Relaxed structures from a DFT study of a recoiling O atom in InGaZnO4; layered, Ga/Zn-ordered structure, axes b < a < c, bonded to 1 Ga and 3 In, 182-atom cell at 0 K, 62° from pointing at a bonded neighbour, on a line that passes 0.9 Å from the In atom 3.9 Å ahead

They can include metastable forms, forms that only their symmetry keeps from distorting, and reference structures, such as a clean host or a free molecule. Many lattices were held, and may come from another functional. Learned potentials proposed many of the starting structures, and made any amorphous part.

A supercell after a recoil (26 Ga, 26 In, 104 O and 26 Zn atoms), relaxed in r2SCAN:
182
Lattice="-9.5233 -3.3002 -8.601 7.7656 -6.6004 -8.5974 3.7603 -9.9006 8.5998" pbc="T T T"
Zn -0.695 -9.886 -15.93
O -3.696 -8.271 -14.054
O -0.813 -9.926 -13.944
In -2.727 -9.927 -12.968
In 0.188 -8.257 -13.037
In 0.147 -14.847 -12.856
In 0.149 -11.549 -12.9
O 1.132 -9.867 -11.929
O -1.765 -8.257 -11.916
O -4.551 -6.586 -11.854
O 1.101 -13.18 -11.846
O 3.978 -8.25 -11.798
O -1.77 -11.516 -11.742
Ga -1.804 -8.268 -10.089
Zn 1.135 -9.918 -9.985
Zn 1.106 -6.591 -9.986
Zn 1.071 -16.494 -9.871
Zn 1.083 -13.181 -9.854
Ga 4.042 -8.241 -9.894
Zn -4.624 -6.599 -9.859
Ga -1.756 -11.547 -9.794
Ga 3.992 -11.527 -9.796
Ga -7.52 -4.95 -9.825
O 5.933 -8.254 -9.672
O 3.062 -13.179 -9.604
O 3.059 -9.865 -9.551
O 3.031 -6.635 -9.608
O 0.066 -14.834 -9.499
O 0.098 -11.499 -9.483
O -2.632 -9.833 -9.52
O -5.625 -8.259 -9.507
O -0.005 -8.26 -9.533
O -2.616 -6.705 -9.497
O -5.664 -4.966 -9.519
O 4.422 -8.174 -7.933
O -1.785 -14.846 -7.67
O 4.009 -14.842 -7.678
O 4.028 -11.558 -7.65
O 0.983 -16.5 -7.554
O -1.778 -11.571 -7.65
O 6.872 -9.953 -7.593
O -4.723 -9.908 -7.553
Ga 0.078 -8.255 -7.627
O -4.721 -6.613 -7.559
O 6.864 -6.57 -7.586
O -7.492 -4.965 -7.646
O -1.774 -4.978 -7.621
O 0.999 -13.186 -7.541
Ga 0.073 -14.843 -7.364
O 0.907 -9.883 -7.413
O 0.899 -6.624 -7.428
Ga -5.646 -4.963 -7.353
Zn 2.974 -16.501 -7.349
Zn -2.808 -13.215 -7.262
Zn 2.981 -13.215 -7.278
Ga 0.055 -11.564 -7.28
Ga 5.89 -11.559 -7.346
Zn -2.751 -9.9 -7.256
Ga -5.63 -8.267 -7.335
Ga 6.153 -8.267 -7.331
Ga 0.052 -4.941 -7.275
Zn 2.835 -10.108 -7.203
Zn -2.747 -6.652 -7.235
Zn 2.804 -6.388 -7.143
O 3.366 -8.251 -6.958
O -1.599 -8.271 -6.922
O 2.948 -16.494 -5.364
O 5.857 -14.851 -5.434
O 0.066 -14.842 -5.425
O 5.867 -11.564 -5.408
O 5.896 -8.288 -5.449
O -5.697 -8.239 -5.398
O -5.68 -4.946 -5.413
O -2.817 -13.207 -5.282
O 2.936 -13.231 -5.29
O 0.088 -11.569 -5.343
O -2.906 -9.974 -5.265
O 8.694 -9.909 -5.28
O -2.909 -6.528 -5.253
O 0.104 -4.963 -5.342
O -2.805 -3.285 -5.297
O 2.852 -10.045 -5.196
O 2.855 -6.476 -5.154
In 3.894 -8.263 -4.455
In 1.035 -16.498 -4.408
In -1.987 -8.252 -4.393
In 6.806 -16.498 -4.319
In 3.92 -14.873 -4.313
In 1.044 -13.259 -4.262
In 6.804 -13.216 -4.27
In -1.855 -11.561 -4.267
In 3.953 -11.606 -4.257
In -4.779 -9.912 -4.266
In -1.853 -4.942 -4.276
In -4.716 -3.299 -4.326
In 1.054 -3.261 -4.305
In -1.843 -14.843 -4.245
In 6.808 -9.913 -4.233
In -4.773 -6.575 -4.232
In 3.963 -4.915 -4.213
In 1.098 -10.055 -4.039
In 1.1 -6.462 -3.988
O -0.869 -9.796 -3.378
O -0.88 -6.703 -3.363
O 4.884 -16.542 -3.336
O -0.856 -13.196 -3.254
O 4.905 -13.248 -3.264
O -6.657 -9.9 -3.251
O 4.878 -9.881 -3.321
O 4.929 -6.646 -3.311
O -0.843 -3.32 -3.294
O -3.785 -11.551 -3.157
O 1.99 -8.271 -3.208
O -3.814 -8.248 -3.158
O 1.995 -14.931 -3.143
O 7.735 -14.874 -3.147
O 2.034 -11.694 -3.078
O 7.741 -11.565 -3.138
O -3.788 -4.91 -3.133
O 2.052 -4.813 -3.075
Zn -0.885 -13.216 -1.267
Zn 4.846 -13.218 -1.273
Zn -0.902 -9.864 -1.332
Zn 4.849 -9.896 -1.337
Zn -0.909 -6.607 -1.312
Zn 4.888 -6.608 -1.322
Zn -0.857 -3.328 -1.321
Ga 2.012 -14.902 -1.194
Ga 7.709 -14.878 -1.202
Ga 7.726 -11.555 -1.194
Ga -3.753 -11.539 -1.237
Ga 2.003 -8.262 -1.222
Ga -3.793 -8.237 -1.216
O 1.087 -6.593 -1.176
Ga 1.995 -11.602 -1.148
O 1.08 -9.923 -1.148
Ga 2.035 -4.926 -1.141
O 1.086 -13.267 -0.973
O -4.654 -13.193 -1.003
O 6.814 -13.213 -1.002
O -1.887 -11.527 -0.962
O -4.706 -9.899 -1.01
O 6.823 -9.885 -1.033
O 1.101 -3.289 -0.97
O 3.862 -14.893 -0.882
O 9.574 -14.861 -0.894
O 3.864 -11.556 -0.886
O -1.93 -8.242 -0.939
O 3.858 -8.243 -0.92
O -1.912 -4.96 -0.932
O 7.725 -14.857 0.939
O -3.715 -11.525 0.922
O 1.979 -11.54 0.918
O 1.985 -8.256 0.873
O 2.029 -5.014 0.922
O -0.987 -13.202 1.019
O -0.959 -9.878 1
O -0.959 -6.605 1.012
O 4.748 -13.217 1.083
O 4.756 -9.895 1.061
Ga 9.595 -14.867 1.203
Ga -1.864 -11.532 1.195
Ga 3.846 -11.546 1.245
Ga -1.902 -8.244 1.219
Ga 3.854 -8.243 1.236
Zn 0.976 -13.222 1.328
Zn 6.731 -13.185 1.341
Zn 0.984 -9.889 1.347
Zn 1.061 -3.333 1.329
Zn 0.99 -6.636 1.368
O -1.877 -11.543 3.134
O 3.836 -11.539 3.182
O 3.805 -8.239 3.175
O 6.733 -13.184 3.326
O 0.951 -9.899 3.31
O 0.937 -6.605 3.327
In 1.93 -11.548 4.341
In 4.796 -9.884 4.288
In 1.904 -8.253 4.339
O 2.913 -9.882 5.308
O 5.747 -11.529 5.442
Zn 2.894 -9.874 7.284
